r2SCAN meta-GGA gives Ta$_2$NbVO$_{10}$ (No. 6) a harmonic mean of the directional hole effective masses of 2.437 m_e.

DFT (PBEsol) predicts that NaLiTaNbO$_6$ (No. 146) has a harmonic mean of the directional hole effective masses of 2.753 m_e and an energy relative to the composition-weighted average of Li$_2$TaNbO$_6$ and Na$_2$TaNbO$_6$ in their R3 forms of 18.05 meV/atom.

MS2 gives GeSb$_2$Se$_2$Te$_2$ (No. 160) a harmonic mean of the directional hole effective masses of 0.193 m_e.

rev-vdW-DF2 gives Ge$_4$SeS$_3$ (No. 160) a harmonic mean of the directional hole effective masses of 0.189 m_e and an energy relative to the composition-weighted average of GeSe and GeS in their R3m forms of 6.243 meV/atom.

r²SCAN+rVV10 predicts that WMoS$_2$Se$_2$ (No. 6) has a harmonic mean of the directional hole effective masses of 0.793 m_e.

r²SCAN+rVV10 gives a free-standing 2D crystal of MgP$_2$SnS$_6$ (No. 5) (1-layer) a harmonic mean of the directional hole effective masses of 0.829 m_e.

PBE+D3(BJ) predicts that a free-standing 2D crystal of 1T-SnSe$_2$ (1-layer) has a harmonic mean of the directional hole effective masses of 0.363 m_e.

DFT (PBEsol) predicts that MgZnGe$_2$O$_6$ (No. 146) has a harmonic mean of the directional hole effective masses of 2.172 m_e, a G$_{VRH}$ of 81.36 GPa, a Young's modulus (Voigt–Reuss–Hill average) of 212.0 GPa, a C$_{11}$ of 355.3 GPa, a C$_{12}$ of 147.6 GPa and a C$_{13}$ of 90.61 GPa.

DFT (PBE) predicts that Sr$_2$ZrSnO$_6$ (No. 127) (remark: doubtful) has a harmonic mean of the directional hole effective masses of 2.337 m_e.

DFT (PBE) predicts that LaBiScAlO$_6$ (No. 82) (remark: doubtful) has a harmonic mean of the directional hole effective masses of 1.294 m_e.

r²SCAN+D3(BJ) gives a free-standing 2D crystal of HfSSe (No. 11) (2 ML) a harmonic mean of the directional hole effective masses of 0.227 m_e.

PBE+D3(BJ) gives Sb4SSeTe4 (Cm) (remark: doubtful: the gap is so narrow that the bands may be inverted) a harmonic mean of the directional hole effective masses of 0.130 m_e.

r2SCAN meta-GGA predicts that CdCO$_3$ (No. 62) (remark: doubtful) has a harmonic mean of the directional hole effective masses of 2.834 m_e.

r2SCAN meta-GGA gives SiGe$_2$S$_6$ (No. 5) a harmonic mean of the directional hole effective masses of 0.981 m_e.

r²SCAN+rVV10 gives Hf2N2ClBr (R3m) a harmonic mean of the directional hole effective masses of 1.099 m_e.

r2SCAN meta-GGA gives K4IBr2Cl (I4/mmm) a harmonic mean of the directional hole effective masses of 0.911 m_e, a G$_{VRH}$ of 9.39 GPa, a Young's modulus (Voigt–Reuss–Hill average) of 23.99 GPa, a highest zone-center phonon frequency of the computed cell of 139.1 cm-1, a Voigt-Reuss-Hill Poisson ratio ν$_{VRH}$ of 0.277 and a longitudinal acoustic velocity (polycrystalline average) of 3.163 km/s.